Simulation summary

| formula | case | method | remark | result |
|---|---|---|---|---|
| bare wurtzite ZnO(10-10) | ordered monolayer of the thiol C12H23F3S (R-SH → RS* + H*, R = 12,12,12-trifluorododecyl, H* on a surface anion), 3.98 molecules per nm², 2 per cell | rev-vdW-DF2 | this kind of calculation missed its lab check; such tilts were far too large | average chain tilt angle with respect to the surface normal 46 deg |
| P out-diffusion at the Co/Si-terminated CoSi2(110) surface | 1.2 P atoms/nm², from its most stable site 2.15 to 4.3 Å deep to that up to 2.15 Å deep | RPBE on rescaled rev-vdW-DF2 geometries | not checked against measurements; the saddle leads to a state with a displaced host atom; not the effective barrier, as the route passes a lower minimum that would trap the atom | energy of the saddle point relative to the starting site, without zero-point energy 0.18 eV |